Cu₂Al₃(10-10) slab (P-3m1), d_slab = 14.4 Å by EAM (force field) => specific surface energy 1.33 J/m2
CdSe (Fm-3m), (001) surface, 11.5 Å film by PET-OMAD-S (machine-learned potential) => specific surface energy 0.28 J/m2
ilmenite CdSnO3 (R-3), (0001) surface, 10.0 Å film by GGA-PBEsol => specific surface energy 0.58 J/m2
Ni₂Ga₃(0001) slab (P-3m1), d_slab = 14.8 Å by PET-OMat-S (machine-learned potential) => specific surface energy 1.37 J/m2
tetragonal zirconium(IV) oxide(100) slab, d_slab = 9.1 Å by rigid-ion Morse (force field) (remark: doubtful) => specific surface energy 2.47 J/m2 [experimental value: ZrO2 (tetragonal, P42/nmc): mean surface energy = 0.9 J/m² (powder, nanostructure, surface enthalpy, nanocrystalline, area from XRD crystallite size, oxide melt solution calorimetry)]
Ni2CuSn (Ama2), (100) surface, 6.4 Å film by GGA-PBEsol => specific surface energy 1.43 J/m2
HfTi₃N₂(010) slab (Amm2), d_slab = 10.4 Å by GGA-PBEsol => specific surface energy 2.42 J/m2
HfZr₂TiO₈(010) slab (Cmmm), d_slab = 6.8 Å by PET-MAD-S 1.6 (machine-learned potential) => specific surface energy 0.80 J/m2
W₅Re₂(110) slab (C2/m), d_slab = 4.3 Å by GGA-PBEsol => specific surface energy 3.50 J/m2
rock-salt scandium(III) nitride(001) slab (Fm-3m), d_slab = 15.8 Å by PET-MAD-S 1.6+D3(BJ) (machine-learned potential) => specific surface energy 1.83 J/m2
Ru (Fm-3m), (001) surface, 9.4 Å film by DFT-LDA (remark: doubtful: it includes the strain energy of another functional's geometry) => specific surface energy 3.74 J/m2
rhombohedral tetraaluminium tricarbide(11-20) slab, d_slab = 5.0 Å by r²SCAN => specific surface energy 2.15 J/m2
SrMg₂FeH₈(10-10) slab (P-3m1), d_slab = 7.8 Å by MACE-MPA-0 (machine-learned potential) => specific surface energy 0.60 J/m2
Mg₄CdS₅(11-20) slab (R3m), d_slab = 4.1 Å by revTPSS (remark: doubtful: it includes the strain energy of another functional's geometry) => specific surface energy 0.47 J/m2
CoNi2Cu (Pmm2), (110) surface, 6.0 Å film by EAM (force field) => specific surface energy 1.73 J/m2
MoAl₅(10-10) slab (P6₃22), d_slab = 8.5 Å by GGA-PBE => specific surface energy 1.90 J/m2
In2NP (P3m1), (11-20) surface, 7.8 Å film by PBE+D3 (remark: doubtful: it includes the strain energy of another functional's geometry) => specific surface energy 0.57 J/m2
Ti₃CN₂(010) slab (Immm), d_slab = 8.5 Å by DFT-LDA (remark: doubtful: it includes the strain energy of another functional's geometry) => specific surface energy 1.76 J/m2
InGa₄As₃Sb₂(010) slab (Imm2), d_slab = 4.3 Å by PET-OMat-S (machine-learned potential) => specific surface energy 0.38 J/m2
δ-TiH2 (Fm-3m), (110) surface, 10.8 Å film by PET-OMAD-S (machine-learned potential) => specific surface energy 1.76 J/m2
B4 magnesium monoxide(11-20) slab, d_slab = 6.6 Å by PET-OMAD-S (machine-learned potential) => specific surface energy 1.47 J/m2 [experimental value: MgO (Fm-3m): mean surface energy = 1 J/m² (298 K, in vacuum)]
C11b Hf₂Cu(110) slab, d_slab = 11.0 Å by DFT-LDA => specific surface energy 2.21 J/m2
YGe3 (Cmcm), (001) surface, 7.8 Å film by GGA-PBEsol => specific surface energy 1.07 J/m2
MnRuP₂(100) slab (Pmn2₁), d_slab = 7.4 Å by GGA-PBEsol (remark: doubtful) => specific surface energy 2.09 J/m2
WMoGeSi₃(010) slab (Amm2), d_slab = 6.8 Å by GGA-PBEsol => specific surface energy 2.33 J/m2
β-moly disilicide(0001) slab (P6₂22), d_slab = 6.6 Å by GGA-PBEsol => specific surface energy 2.32 J/m2
Pt2Mo-type VNi₂(100) slab (Immm), d_slab = 5.0 Å by rev-vdW-DF2 (remark: doubtful: it includes the strain energy of another functional's geometry) => specific surface energy 2.93 J/m2
AgCuAl₃(11-20) slab (P3m1), d_slab = 8.4 Å by SCAN (remark: doubtful: it includes the strain energy of another functional's geometry) => specific surface energy 1.02 J/m2
In2Ga2AlP5 (R3m), (11-20) surface, 7.9 Å film by GGA-PBEsol => specific surface energy 0.75 J/m2
palladium (Pd), (001) slab, d_slab = 17.6 Å by r²SCAN => specific surface energy 1.75 J/m2 [experimental value: Pd (fcc, Fm-3m): mean surface energy = 2.1 J/m²]
NiAuSn₈(010) slab (C222), d_slab = 17.5 Å by GGA-PBE => specific surface energy 0.33 J/m2
PtPdTe₄(010) slab (C2/m), d_slab = 6.1 Å by GGA-PBEsol => specific surface energy 0.75 J/m2